An O atom (bonded to 1 H at 1.02 Å, 1 Si at 1.67 Å and 1 In at 2.14 Å; bonded to the added H; 1.3 Å into the amorphous SiO2 from the interface) at an O vacancy with added 2 H (charge +4; 0.8 Å into the amorphous SiO2 from the interface) in a stack of amorphous InGaZnO4 with an amorphous SiO2 overlayer was studied in HSE06 ΔSCF (remark: atoms' shifts narrowly missed their lab check; one small model of the interface; includes a wider rearrangement of the stack; the passivant doesn't stay bonded at the defect; includes this model's interface dipole), where its O 1s XPS peak shift toward higher binding energy from the average position inside the amorphous InGaZnO4 before the defect is introduced equals 4.18 eV. Within transition-state theory on r2SCAN+rVV10, one H2O molecule in amorphous SiO2 with one OH group per six Si atoms (Si36O75H6 model) (diffusion bottleneck in a single cell, its center 2.34 Å from the closest atom of the guest-free glass, closest contact d(H–O) = 2.34 Å) (remark: not checked against measurements; the glass is a bond-switching model; a lower path may be missing; uncertain by an order of magnitude or more; a real film may be far more permeable) is found to have a log10(P in mol/m/s/Pa) for the given cell, dilute-gas regime, 200 °C of -13.1 and a log10(P in mol/m/s/Pa) for the given cell, dilute-gas regime, 400 °C of -13.5. Within r2SCAN+rVV10, a Co atom (bonded to 7 C) of intact adsorbed CoCp(CO)2 on a-Al2O3 (7.2 F/nm²) (adsorbed at an areal density of 0.90/nm²) (remark: one small patch, and a learned potential made the glass; the surface is metastable, as it has a lower form; a bond of the surface opens) is found to have a distance from Co to its nearest bonded C neighbour of 1.67 Å, a longest Co–C bond length of 2.10 Å and a height along the surface normal, measured from the adsorbate-free slab's topmost heavy atom of 1.3 Å. Within RPBE, an adsorbed iron cluster of 3 atoms on clean TiN(100) (most stable structure located, not reacted with the substrate) (remark: the same calculation in r2SCAN+rVV10 missed its lab check) is found to have an E_b/n relative to isolated adatoms (positive = attractive) of 0.71 eV, an energy to remove one atom from the cluster as an isolated adatom of 1.07 eV, an energy per atom relative to the bulk metal of 1.70 eV and a binding energy per atom relative to free atoms (positive = bound) of 2.57 eV. Within harmonic transition-state theory on rev-vdW-DF2, the reaction Ru(C6H6)(chd)* → Ru(cyclo[CH2CHCHCHCHCH])(C6H6)* + H* on Ru(0001) precovered with 5.0 O per nm² (1.59 nm² cell, chd: 1,3-cyclohexadiene) (remark: this method missed its lab check on clean surfaces' barriers; any barrier to entering the layer is left out; may be too fast, as any rise to the separated fragments isn't counted) is found to have a log10 γ (reaction probability per gas-phase collision with the surface, no blocking by the layer, 300 °C) of -1.9. BaCu2Ga in R-3m, #166 (DFT-r2SCAN optimised crystal structure) was studied in PBEsol + Boltzmann transport with a constant mean free path (remark: the same calculation in r2SCAN missed its lab check; so anisotropic that a polycrystal's value can lie far from the mean), where its ordinary Hall coefficient for B ∥ a and ω_cτ ≪ 1 at 295 K (R_H < 0 for electrons) equals 0.780 ×10⁻¹⁰ m³/C, its ordinary weak-field Hall coefficient at 295 K with the field along the c axis (negative for electron-like carriers) equals 3.92 ×10⁻¹⁰ m³/C and its low-field ordinary Hall constant at 295 K, averaged over field directions (positive if hole-like) equals 1.83 ×10⁻¹⁰ m³/C. a SrMoO3/t-KNbO3 (P4mm)/SrMoO3 (001) junction with SrO-terminated electrodes at zero bias (short circuit) (film: 17 cation layers, termination: NbO2, electrodes: SrMoO3 (cubic perovskite) strained to the film, model: abrupt single-domain) was studied in PBEsol on r2SCAN+rVV10 geometries (remark: the same calculation in HSE06 missed its lab check; sensitive to the k-mesh; carriers spilled into the film in r2SCAN+rVV10, so barriers and fields reflect a pinned band edge, not the interface; rough, as the potential in the film isn't linear), where its conduction-band offset from the electrode Fermi level (P away from the interface) equals -0.41 eV, its n-type Schottky barrier with polarisation pointing towards the interface equals -0.41 eV, its hole injection barrier at the electrode from which the polarization points away equals 1.93 eV and its hole barrier Φ_h at the interface with positive bound polarization charge equals 1.94 eV. the gas-phase dissociative ionization e⁻ + Mo(NtBu)H2 → Mo(NtBu)H⁺ + H + 2 e⁻ was studied in PBE0-D3(BJ)//ωB97X-D3(BJ) (remark: not checked against measurements), where its thermochemical threshold at 0 K equals 9.16 eV. Within PBE0-D3(BJ), the gas-phase reaction AuMe3(PMe3) + NH3 → AuMe2(NH2)(PMe3) + CH4 (remark: not checked against measurements; the barrier from the reactants' complex may be much higher) is found to have a single-step enthalpy barrier at 298 K from separated reactants of 165.6 kJ/mol and an entropy change from separated reactants to the transition state of one step (298 K, 1 bar) of -146 J/(mol K). The reaction [CHO2]* + HfCl4 → Cl* + [CHO2]HfCl3 at a full inhibitor layer of HCOOH (bound by HCOOH + NH2* → CHO2* + NH3; 4.3 per nm²), less one molecule per cell, on a-Si3N4 with an areal density of 4.3 per nm² for NH2 and 4.3 per nm² for NH (1.16 nm² supercell) was studied in ωB97M-V//r2SCAN+rVV10 (remark: not checked against measurements; its edge-sharing tetrahedra may be unusually reactive; one patch of a glass that a learned potential made; the slab has a lower form), where its final-state energy with products adsorbed, relative to reactants at infinite separation equals -1.00 eV and its ΔE, separated reactants → separated products equals 0.31 eV. H at the coincidence-site interface joining Mo(110) to TiN(001) (1 solute per 0.84 nm², 12:10 surface unit cell match, twist angle 26.2°, TiN strain -1.9% and -4.1%) was studied in r²SCAN (remark: not checked against measurements; an idealized interface, with no sites tried inside the TiN; the fracture surfaces are metastable), where its free surface segregation energy, bulk Mo interstitial site → Mo fracture surface (negative when surface-bound) equals -1.61 eV. Slip by 1/3[2-1-10] on the (0001) plane in Si in P6_3/mmc, #194 (on the shuffle plane) was studied in r²SCAN (remark: not checked against measurements), where its unstable stacking energy, atoms relaxed only perpendicular to the fault plane equals 1981 mJ/m², its u_max/u_slip on the γ-line, with relaxation only perpendicular to the slip plane equals 0.5 and its ideal shear strength (atoms relaxed only normal to the slip plane) equals 18.11 GPa.